Simulation summary

Compound	Case	Functional	Remark	Result
gas-phase reaction AlH(CH$_3$)$_2$ + HI → AlH(CH$_3$)I + CH$_4$	-	PBE0-D3(BJ)//ωB97X-D3(BJ)	-	reaction enthalpy at 298 K -159.1 kJ/mol
gas-phase silylation Cu(hfac)(vtms) + SiH4 → Cu(SiH3)(vtms) + Hhfac	Hhfac: hexafluoroacetylacetone (enol), hfac: hexafluoroacetylacetonate, vtms: vinyltrimethylsilane, SiC5H12	ωB97M-V//ωB97X-D3(BJ)	not checked against measurements	reaction enthalpy at 298 K 142.8 kJ/mol; Gibbs energy of reaction at 100 °C and 1 bar 117.4 kJ/mol; Gibbs energy of reaction at 200 °C and 1 bar 110.4 kJ/mol; Gibbs energy of reaction at 300 °C and 1 bar 103.4 kJ/mol; Gibbs energy of reaction at 400 °C and 1 bar 96.4 kJ/mol
gas-phase reaction Rh(iPr-amd)(C2H4)2 + H2 → RhH(C2H4)2 + HiPr-amd	iPr-amd: N,N'-diisopropylacetamidinato	CCSD(T)//PBE0-D3(BJ)	not checked against measurements	reaction enthalpy at 298 K 103.0 kJ/mol
gas-phase reaction CH3N(CH3)CHO → CH3N(CH2)CHO + H	-	rev-vdW-DF2//PBE0-D3(BJ)	not checked against measurements	reaction enthalpy at 298 K 379.7 kJ/mol
gas-phase reaction Al(EtCp)Cl2 → Al(cyclo[C(CH2)CHCHCHCH])Cl2 + CH3	-	RPBE//PBE0-D3(BJ)	not checked against measurements	reaction enthalpy at 298 K 271.3 kJ/mol
the gas-phase reaction Nb(NtBu)(NEt2)3 + H2 → Nb(NtBu)H(NEt2)2 + HNEt2	-	ωB97M(2)//PBE0-D3(BJ)	not checked against measurements	reaction enthalpy at 298 K 76.1 kJ/mol
TaCl$_5$ + SiH$_3$N(CH$_3$)$_2$ → Ta(N(CH$_3$)$_2$)Cl$_4$ + SiH$_3$Cl (ligand exchange, gas phase)	-	CCSD(T)//ωB97X-D3(BJ)	not checked against measurements	reaction enthalpy at 298 K -44.1 kJ/mol
gas-phase reaction MoOI2 → MoI2 + O	-	optB88-vdW//PBE0-D3(BJ)	not checked against measurements	reaction enthalpy at 298 K 705.4 kJ/mol
gas-phase reaction HfCl4 + cyclo[OSiH2OSiH2] → Hf(OSiH2OSiH2Cl)Cl3	second reactant: a molecular model of a siloxane ring of two Si; surface modeled: silica	PBE0-D3(BJ)//ωB97X-D3(BJ)	not checked against measurements; the new group bends back onto the metal, which a surface may not allow	reaction enthalpy at 298 K -132.1 kJ/mol
gas-phase abstraction from Si(CH$_3$)$_4$ by OH to form Si(CH$_2$)(CH$_3$)$_3$ and H$_2$O	-	PBE0-D3(BJ)//ωB97X-D3(BJ)	-	reaction enthalpy at 298 K -66.4 kJ/mol
gas-phase reaction IrCp(C2H4)2 + NH3 → Ir(NH2)(C2H4)2 + CpH	-	r²SCAN-D4//PBE0-D3(BJ)	not checked against measurements	reaction enthalpy at 298 K 202.1 kJ/mol
gas-phase reaction SiCl3N(CH3)2 → SiCl3N(CH2)(CH3) + H	-	RPBE//PBE0-D3(BJ)	not checked against measurements	reaction enthalpy at 298 K 363.4 kJ/mol